DFT results

At the DFT (PBEsol) level, Zr8Fe3Pt (space group C222) (+1.2% shear strain between [001] and [010]) shows a density of states within about 0.4 eV of the Fermi level of 1.141 states/eV per atom, an energy relative to the unstrained cell of 0.112 meV/atom and a shear stress of 0.160 GPa. According to SOGGA, TaTiCo2 (space group Pmmm) (P4/mmm order) has a density of states within about 0.4 eV of the Fermi level of 1.389 states/eV per atom and an energy relative to the Pmmm order of 4.699 meV/atom. According to HSE03, MgCu5S5Se (space group P3m1) has a density of states within about 0.4 eV of the Fermi level of 0.563 states/eV per atom. According to DFT-LDA, Cs4CrGeBr12 (space group R-3m) (+3% uniaxial strain along [0001]) has a density of states within about 0.4 eV of the Fermi level of 0.766 states/eV per atom, a spin polarisation near the Fermi level of 29.34 % and a largest spin moment on one atom of 2.356 μB. At the DFT (PBEsol) level, ordered Sn0.5Ge0.5C2 (space group P3m1, No. 156) shows a density of states within about 0.4 eV of the Fermi level of 0.241 states/eV per atom. At the DFT-LDA level, TaMo3S5Te3 (space group P3m1, No. 156) shows a density of states within about 0.4 eV of the Fermi level of 0.230 states/eV per atom. According to r2SCAN meta-GGA, HfZr3Ti3Al (space group P3m1) has a density of states within about 0.4 eV of the Fermi level of 0.947 states/eV per atom. According to r2SCAN+D3(BJ), ScICl (space group P1, No. 1) (-1.5% biaxial strain in the (001) plane) (remark: doubtful: the average over energy may be far from the value at the Fermi level itself, and can even change the other way) has a density of states within about 0.4 eV of the Fermi level of 0.574 states/eV per atom. At the rev-vdW-DF2 level, CuAsTe (space group Pbcn, No. 60) shows a density of states within about 0.4 eV of the Fermi level of 0.215 states/eV per atom. At the MS-B86bl level, SrLaAgZn (space group Pm, No. 6) shows a density of states within about 0.4 eV of the Fermi level of 0.912 states/eV per atom. According to DFT-LDA, C10H6Br2AgI4N2 (space group P-1) (at 2 GPa) (remark: doubtful: the average over energy may be far from the value at the Fermi level itself, and can even change the other way) has a density of states within about 0.4 eV of the Fermi level of 0.120 states/eV per atom. According to DFT (PBEsol), Zr3Ni4Si3Ge (space group Imm2, No. 44) (-2% biaxial strain in the (001) plane) has a density of states within about 0.4 eV of the Fermi level of 0.400 states/eV per atom, an energy relative to the unstrained cell of 13.65 meV/atom and a mean in-plane stress, positive in tension of -7.831 GPa.